Within r²SCAN+rVV10, MoO2Cl2 adsorbed on a full inhibitor layer of butylphosphonic acid (bound by BuPO3H2 + OH* → PC4H10O3* + H2O; 4.7 per nm²) on amorphous Ta$_{2}$O$_{5}$ with 4.7×10¹⁴ OH/cm² (lateral cell area: 1.27 nm²) (remark: not checked against measurements; one patch of a glass that a learned potential made; the slab has a lower form) is found to have an adsorption energy of the intact molecule, negative when bound of -0.49 eV.
Tricarbonyl(trimethylenemethane)ruthenium adsorbed on a full inhibitor layer of acetic acid (bound by AcOH + OH* → C2H3O2* + H2O; 4.1 per nm²), less one molecule per cell, on amorphous TiO$_{2}$ with 4.1×10¹⁴ OH/cm² (lateral cell area: 1.46 nm²) was studied in HSE06-D3(BJ)//r²SCAN+rVV10 (remark: not checked against measurements; one patch of a glass that a learned potential made), where its adsorption energy of the intact molecule, negative when bound equals -0.92 eV.
Within RPBE//r²SCAN+rVV10, tetrakis(dimethylamido)hafnium adsorbed on clean ruthenium (0001) surface (lateral cell area: 1.01 nm²) (remark: not checked against measurements; crowded by its periodic images) is found to have an adsorption energy of the intact molecule, negative when bound of 0.35 eV.
Bis(ethylbenzene)molybdenum adsorbed on a full inhibitor layer of ethanol (bound by EtOH → C2H5O* + ½ H2; 6.7 per nm²), less one molecule per cell, on clean tungsten (110) surface (lateral cell area: 1.48 nm²) was studied in rev-vdW-DF2//r²SCAN+rVV10 (remark: not checked against measurements; a better pose may have been missed; the reference layer relaxed to a lower form), where its adsorption energy of the intact molecule, negative when bound equals -0.42 eV.
Within r²SCAN+rVV10, Si3H8 adsorbed on amorphous Si2N2O with 1.7 NH2, 3.4 OH and 3.4 NH per nm² (1.18 nm² cell) (remark: not checked against measurements; one patch of a glass that a learned potential made; the slab has a lower form) is found to have an adsorption energy of the intact molecule, negative when bound of -0.58 eV.
Tetrakis(dimethylamido)hafnium adsorbed on a full inhibitor layer of tris(dimethylamino)(methyl)silane (bound by SiMe(NMe2)3 + H* → SiC5H15N2* + C2H7N; 1.4 per nm²) on amorphous SiO2 with 4.1 OH per nm² (1.45 nm² cell) was studied in ωB97M-V//r²SCAN+rVV10 (remark: not checked against measurements; one patch of a glass that a learned potential made; the slab has a lower form), where its adsorption energy of the intact molecule, negative when bound equals -1.05 eV.
H2 adsorbed on surface product of MoOF$_{4}$ + N-H* → N-MoOF$_{3}$* + HF on a-Si$_{3}$N$_{4}$ with 4.3 NH$_{2}$ and 4.3 NH sites per square nanometer (lateral cell area: 1.16 nm²) was studied in rev-vdW-DF2//r²SCAN+rVV10 (remark: not checked against measurements; one patch of a glass that a learned potential made; the slab has a lower form), where its adsorption energy of the intact molecule, negative when bound equals -0.08 eV.
MoO2Cl2 adsorbed on a full inhibitor layer of 3-hexyne (bound by hexyne → C6H9* + ½ H2; 3.3 per nm²), less one molecule per cell, on clean molybdenum (110) surface (lateral cell area: 1.54 nm²) was studied in rev-vdW-DF2//r²SCAN+rVV10 (remark: not checked against measurements), where its adsorption energy of the intact molecule, negative when bound equals -4.09 eV.